Simulation summary

SevenNet-0 (machine-learned potential) gives Sr2RuSnO6 in I4/m (+1.6% uniaxial strain along [001]) an energy relative to the unstrained cell of 1.711 meV/atom and a uniaxial stress, positive in tension of 2.537 GPa.
r2SCAN predicts that TiO2 in P3_221 (+1.6% biaxial strain in the (0001) plane) has an energy relative to the unstrained cell of 2.216 meV/atom and a mean in-plane stress, positive in tension of 1.139 GPa.
r2SCAN gives KLiTa2O6 in R3 (-0.75% biaxial strain in the (0001) plane) an energy relative to the unstrained cell of 0.868 meV/atom and a mean in-plane stress, positive in tension of -1.458 GPa.
PBE predicts that NaLiTe2 in P6_3/mmc (-0.75% biaxial strain in the (0001) plane) has an energy relative to the unstrained cell of 0.544 meV/atom and a mean in-plane stress, positive in tension of -0.389 GPa.
MACE-MPA-0+D3(BJ) (machine-learned potential) predicts that GaAl3N4 in Cm (-1.5% biaxial strain in the (001) plane) has an energy relative to the unstrained cell of 5.266 meV/atom and a mean in-plane stress, positive in tension of -5.351 GPa.
PET-OMAD-S (machine-learned potential) predicts that WTiO4 in I-4m2 (+1.2% shear strain between [100] and [001]) has an energy relative to the unstrained cell of 0.009 meV/atom and a shear stress of 0.471 GPa.
PET-OMAD-S (machine-learned potential) predicts that Zn2BiNbN4 in Pm (-0.75% biaxial strain in the (010) plane) has an energy relative to the unstrained cell of 1.018 meV/atom and a mean in-plane stress, positive in tension of -1.768 GPa.
PET-MAD-S 1.6 (machine-learned potential) gives TaNb4N5 in Amm2 (+1.6% biaxial strain in the (001) plane) an energy relative to the unstrained cell of 10.78 meV/atom and a mean in-plane stress, positive in tension of 9.891 GPa.
MACE-MPA-0 (machine-learned potential) gives HgB2TiO6 in R-3 (+1.5% biaxial strain in the (0001) plane) an energy relative to the unstrained cell of 4.152 meV/atom and a mean in-plane stress, positive in tension of 4.068 GPa.
optB88-vdW predicts that HfSnO4 in Cmmm (-2.4% uniaxial strain along [100]) has an energy relative to the unstrained cell of 7.508 meV/atom and a uniaxial stress, positive in tension of -8.051 GPa.
PBE gives Ba2CdB6O12 in R-3 (+1.5% shear strain between [1-100] and [0001]) an energy relative to the unstrained cell of 0.094 meV/atom and a shear stress of 0.163 GPa.
PBE predicts that SnGeO4 in P2/c (+2% biaxial strain in the (001) plane) has an energy relative to the unstrained cell of 8.206 meV/atom and a mean in-plane stress, positive in tension of 6.054 GPa.
r2SCAN predicts that W2MoSi6 in C222 (-1.2% biaxial strain in the (100) plane) has an energy relative to the unstrained cell of 6.766 meV/atom and a mean in-plane stress, positive in tension of -6.942 GPa.
LAK gives Sr2ScNbO6 in I4/m (+3% uniaxial strain along [100]) an energy relative to the unstrained cell of 7.663 meV/atom and a uniaxial stress, positive in tension of 6.314 GPa.
SevenNet-0 (machine-learned potential) gives wurtzite AlSb (+2.25% shear strain between [11-20] and [0001]) an energy relative to the unstrained cell of 0.774 meV/atom and a shear stress of 0.364 GPa.
PET-OMAD-S (machine-learned potential) gives Sn4Ge3Si5 in Cm (+2% biaxial strain in the (010) plane, other dimensions held) an energy relative to the unstrained cell of 8.398 meV/atom and a mean in-plane stress, positive in tension of 2.330 GPa.
PET-MAD-S 1.6 (machine-learned potential) gives TaWN2 in Imm2 (+1.5% biaxial strain in the (001) plane) an energy relative to the unstrained cell of 8.289 meV/atom and a mean in-plane stress, positive in tension of 8.269 GPa.
PET-OMAD-S (machine-learned potential) gives CuCo2AlO4 in C2/m (+1.5% biaxial strain in the (001) plane) an energy relative to the unstrained cell of 4.951 meV/atom and a mean in-plane stress, positive in tension of 5.340 GPa.
PBEsol gives Na2CoAlO4 in C2/m (-2.4% uniaxial strain along [001]) an energy relative to the unstrained cell of 5.226 meV/atom and a uniaxial stress, positive in tension of -7.185 GPa.
PBE gives kesterite Cu2ZnSnSe4 in I-4 (-1.5% uniaxial strain along [001]) an energy relative to the unstrained cell of 0.714 meV/atom and a uniaxial stress, positive in tension of -0.603 GPa.
r2SCAN predicts that CdHgZn2S4 in P3m1 (+2% biaxial strain in the (0001) plane, other dimensions held) has an energy relative to the unstrained cell of 7.119 meV/atom and a mean in-plane stress, positive in tension of 2.604 GPa.
PBEsol gives Hf3ZrSe8 in Amm2 (-1.5% biaxial strain in the (001) plane) an energy relative to the unstrained cell of 6.835 meV/atom and a mean in-plane stress, positive in tension of -3.195 GPa.
PET-OMAD-S (machine-learned potential) gives TiNb2CN2 in Imm2 (+2.25% uniaxial strain along [001], other dimensions held) an energy relative to the unstrained cell of 7.238 meV/atom and a uniaxial stress, positive in tension of 9.803 GPa.
GFN1-xTB (tight binding) predicts that Ga3Al3P5As in Pmm2 (+1% uniaxial strain along [100], other dimensions held) has an energy relative to the unstrained cell of 0.780 meV/atom and a uniaxial stress, positive in tension of 1.159 GPa.